Computed values

Formula  Space group  Case  Method  Remark  Result
Pt (111), bare  -  reaction MoCl5 → MoCl4* + Cl* at a full inhibitor layer of trimethoxy(propyl)silane (bound by Si(nPr)(OMe)3 → SiC6H15O3* + ½ H2; 1.8 per nm²), 1.67 nm² cell, gas at 10 Pa  transition-state theory on optB88-vdW//r2SCAN+rVV10  not checked against measurements; from a constrained structure, not a true saddle; its electronic state is in doubt; the adsorbed precursor is ionized, so this holds only at about one per cell; the inhibitors move aside, over an unknown barrier; the rate leaves out the wait in a deeper state, so may be far too fast; the top may be a constrained point on the way into the layer; with estimated vibrations  Arrhenius parameter Ea for the rate constant from the adsorbed state at 400 °C 0.51 eV; decadic logarithm of the rate coefficient in s⁻¹ for reaction out of the adsorbed state at 400 °C 8.4; log10 of the forward turnover frequency in s⁻¹ at 400 °C, neglecting the reverse reaction 4.0
bare C54-TiSi2(001)  -  reaction Hf(NMe2)4 → C8H23HfN4* + H* (by C-H scission; Hf(NMe2)4 = tetrakis(dimethylamido)hafnium) at a full inhibitor layer of (dimethylamino)trimethylsilane (bound by SiMe3(NMe2) → SiC3H9* + C2H6N*; 1.3 per nm²), 1.57 nm² cell, gas at 10 Pa  transition-state theory on r2SCAN+rVV10  not checked against measurements; assumes that the H is carried off; the slab has a lower form; with estimated vibrations  base-10 logarithm of the per-site net rate in s⁻¹ at 150 °C, assuming no competing reactions -12.0; base-10 logarithm of the per-site net rate in s⁻¹ at 250 °C, assuming no competing reactions -11.1; base-10 logarithm of the per-site net rate in s⁻¹ at 350 °C, assuming no competing reactions -10.4
breaking of the Si-O bond of Si(OH)F2-OH with HF as the aqueous etchant  -  3 further explicit waters, etchant at 1 mol/L, associative path  DLPNO-CCSD(T)/CBS//B3LYP-D4 plus ωB97M-V/SMD solvation  this method missed its lab check; the change with temperature is unreliable  log10 k (Eyring, per bond, k in s⁻¹, 80 °C, 1 M etchant) 5.6
fifth transition state in the aqueous cleavage of the Si-N bond of Si(NHSiH3)2F-NHSiH3 (a cluster model of silicon nitride) by HF with H3PO4  -  3 further explicit waters, etchant at 1 mol/L, its parts already together, associative path; at this point: Si-N breaks  ωB97M-V/SMD//B3LYP-D4  -  Si-N Wiberg bond order (bond to the leaving group) 0.07; IAO charge on the central Si atom 1.90 e; leaving-nitrogen IAO charge -1.02 e
W (110), bare  -  reaction HfCp2Me2 → Hf(C5H5)2Me* + Me* (HfCp2Me2 = bis(cyclopentadienyl)dimethylhafnium) at a full inhibitor layer of butylphosphonic acid (bound by BuPO3H2 → PC4H10O3* + ½ H2; 5.4 per nm²), less one molecule per cell,, 1.48 nm² cell, gas at 10 Pa  transition-state theory on rev-vdW-DF2//r2SCAN+rVV10  not checked against measurements; from a constrained structure, not a true saddle; its electronic state is in doubt; the final products' energy is unknown; the inhibitors move aside, over an unknown barrier; the reference layer relaxed to a lower form; with estimated vibrations  base-10 logarithm of the per-site net rate in s⁻¹ at 150 °C, assuming no competing reactions -70.4; base-10 logarithm of the per-site net rate in s⁻¹ at 250 °C, assuming no competing reactions -57.7; base-10 logarithm of the per-site net rate in s⁻¹ at 350 °C, assuming no competing reactions -49.1
Au  Fm-3m  slip by 1/6[11-2] on (111), under 3% tensile strain along the plane's normal, counting the work against that constant stress  LDA on r2SCAN geometries  not checked against measurements  unstable stacking fault energy γ_usf with relaxation only normal to the slip plane 53.8 mJ/m²; γ-surface energy at the full slip vector, atoms relaxed only perpendicular to the slip plane 14.4 mJ/m²
gas-phase ion-pair formation e⁻ + SeCl(NHMe) → SeCl⁻ + NHMe⁺ (rearranged) + e⁻  -  -  PBE0-D3(BJ)//ωB97X-D3(BJ)  not checked against measurements  thermodynamic threshold (T = 0 K) 6.21 eV
reaction Al(CH3CH(CH2)CH3)(iPr-amd)* → Al(CH3CH(CH2)CH3)* + iPr-amd* on Al/Ni-terminated NiAl(110)  -  iPr-amd: N,N'-diisopropylacetamidinate  r2SCAN+rVV10//rev-vdW-DF2  the same calculation in rev-vdW-DF2 missed its lab check; the saddle has no imaginary mode on a rigid slab; DFT didn't follow the whole path  energy barrier for the surface reaction from the adsorbed initial state 0.90 eV
Ruddlesden-Popper phase Sr2TiO4 with 2 Hf substituted for Ti in a cell of 4 formula units  -  lowest arrangement found, stress-free, space group P21/c  DD-PBE0 on r2SCAN+rVV10 geometries  not checked against measurements  calculated energy band gap 4.69 eV
ferroelectric orthorhombic HfO2  -  pair made of C substituting for O and Mg substituting for Hf (C_O–Mg_Hf), in its lowest form at each charge  HSE06  not checked against measurements  ΔE^f (q = +4, EF = Ev, hydrostatic, ΔV/V0 = -1.5%) 124 meV; ΔE^f (q = +4, EF = Ev, hydrostatic, ΔV/V0 = +1.5%) -158 meV; change in defect formation energy at -2% biaxial strain in the (001) plane for charge state +4, with the Fermi level at the VBM 349 meV; change in defect formation energy at +2% biaxial strain in the (001) plane for charge state +4, with the Fermi level at the VBM -447 meV; strain-induced shift in formation energy for charge state q = +4 with EF at the valence band maximum, uniaxial stress along [100], ε = -1% 102 meV; strain-induced shift in formation energy for charge state q = +4 with EF at the valence band maximum, uniaxial stress along [100], ε = +1% -116 meV
MoF5 adsorbed on the Mo(321) surface  -  -  r2SCAN+rVV10//rev-vdW-DF2  the same calculation in rev-vdW-DF2 missed its lab check; some starts fell apart, so it may be short-lived  adsorption energy, with more negative values meaning stronger binding -5.25 eV; formation energy referenced to solid Mo and gas-phase HF and H2 -6.10 eV
gas-phase reaction Si2Cl6 + HF → Si(SiCl3)FCl2 + HCl  -  -  PBE0-D3(BJ)  -  ΔH_rxn at 298 K -34.1 kJ mol⁻¹; ΔS_rxn at 298 K and 1 bar 18 J/(mol K)
unfunctionalized Cu2O(111)  -  ordered monolayer of the carboxylic acid C12H22O2 (R-COOH → RCOO* + H*, R = undec-10-enyl, H* on a surface anion), 3.23 molecules per nm², 1 per cell  r2SCAN+rVV10 on rev-vdW-DF2 geometries  this kind of calculation missed its lab check; such changes were mostly too negative; a non-stoichiometric surface may be more stable; protons moved, so the layer isn't quite the equation's product; includes a rearrangement of the surface  WF shift vs. uncoated substrate (flat-band vacuum-level step) -1.14 eV
reaction RhCp(CO)2(g) + 23/12 O2(g) → Rh(s) + 2/3 CpH(g) + 5/3 CO2(g) + 2 CO(g) + 1/2 H2O(g)  -  -  RPBE//rev-vdW-DF2  this method missed its lab check, putting depositions too far uphill  reaction energy from total electronic energies -6.50 eV; free energy change of the reaction at 200 °C, 1 bar of each gas -7.79 eV; free energy change of the reaction at 300 °C, 1 bar of each gas -8.04 eV; free energy change of the reaction at 400 °C, 1 bar of each gas -8.30 eV
an isolated pair of neutral Ru and Pb atoms  -  lowest electronic state found, relative to the separate atoms  scalar-relativistic CCSD(T)  not checked against measurements; lacks spin-orbit coupling, which matters here; less sure, as one determinant describes the pair poorly  pair interaction energy at an interatomic distance of 1.5 Å 35.09 eV; pair interaction energy at an interatomic distance of 2.2 Å -1.356 eV
4H-SiC  P63mc  Cl on C's site next to interstitial H, in its lowest form at each charge  HSE06  not checked against measurements  defect relaxation volume in charge state +1 at EF = E_VBM 14.3 Å3; trace of the relaxation volume tensor for q = +1, EF at the CBM 14.6 Å3; biaxial strain coefficient of the formation energy ((001) plane, tensile strain positive) in charge state +1, Fermi energy at the valence-band maximum -409 meV/%; strain derivative of the defect formation energy for uniaxial stress along [100] (tensile strain positive), charge state +1, EF at the VBM, minimum over defect orientations -165 meV/%; formation energy change per unit tensile strain under [100] uniaxial stress, highest value over orientations, q = +1, EF at the valence band maximum -155 meV/%
aq. reaction forming Ga(OH)3(H2O) plus SnF(OH)3 from HF plus Sn(OH)3(OGa(OH)2(H2O))  -  undissociated molecules at 1 mol/L in pure water, no explicit solvent  LC-ωPBE-D3(BJ)/SMD//B3LYP-D4  checked against only a few measurements; the continuum hydrates HF too weakly  ΔG at 25 °C -26.4 kJ mol⁻¹
decomposition of CH3CH2OH* to CH3CHOH* + H* on the (0001) surface of ruthenium precovered with ethylbenzene at 1.3 molecules per square nanometer  -  1.59 nm² cell, PhEt: ethylbenzene  optB88-vdW//rev-vdW-DF2  the same calculation in rev-vdW-DF2 missed its lab check on clean surfaces' barriers; any barrier to entering the layer is left out  transition-state energy relative to the gas-phase reactant 0.13 eV
rearranged amorphous Si3N4 with NH2 and NH groups  -  one impact of a neutral 25 eV Ar atom, incident along the normal, on a line that passes 1.12 Å from N 4.2 Å below the top and 0.41 Å from Si 5.2 Å below the top, slab at 0 K, at the moment of the greatest force on the projectile  r2SCAN+rVV10 on r2SCAN geometries  not checked against measurements; one trajectory, not a mean; a learned potential made the glass  potential energy U, with U = 0 for the slab at rest and the projectile infinitely far away 8.14 eV
gas-phase dissociative electron attachment e⁻ + SiBr(OMe) → SiBr⁻ + OCH3  -  -  PBE0-D3(BJ)//ωB97X-D3(BJ)  not checked against measurements  thermodynamic threshold (T = 0 K) 3.10 eV
amorphous In-Ga oxide (In:Ga = 3:1)  -  In atom (bonded to 6 O at 2.09 to 2.39 Å) (the lower in coupling of 2 such), defect-free, quenched sample 2  LAK on r2SCAN geometries  such values missed their lab check, which had only other elements; a learned potential made the glass  quadrupole coupling constant C_Q of ¹¹⁵In -220 MHz
In5/H-Si(111), with one H on every top Si atom  -  lowest flat-lying form  r2SCAN+rVV10  the flat form may be barely stable, or a saddle  shortest In-In distance in the cluster 2.84 Å; shortest bond length to surface H 2.39 Å; sum of the Bader charges of the cluster atoms 0.29 e; cluster-projected net spin moment, Hirshfeld scheme 0.9 μ_B; E_adh (vs. isolated cluster at its as-adsorbed geometry, positive if bound) 0.77 eV
electron-induced heterolytic cleavage CHFBr → CHBr⁺ + F⁻ in the gas phase  -  -  B2GP-PLYP-D3(BJ)//ωB97X-D3(BJ)  not checked against measurements  thermodynamic threshold (T = 0 K) 10.34 eV
CH3NCH* → CH3N* + CH* on Si-terminated NbSi2(10-12)  -  -  harmonic transition-state theory on r2SCAN+rVV10//rev-vdW-DF2  the same calculation in rev-vdW-DF2 missed its lab check on barriers  log10 kf(200 °C) in s⁻¹ 6.8; log10 kf(300 °C) in s⁻¹ 7.9; log10 kf(400 °C) in s⁻¹ 8.8; log₁₀(k_−1/s⁻¹), reverse step, per site with θ = 1 for each reacting adsorbate, T = 300 °C -3.2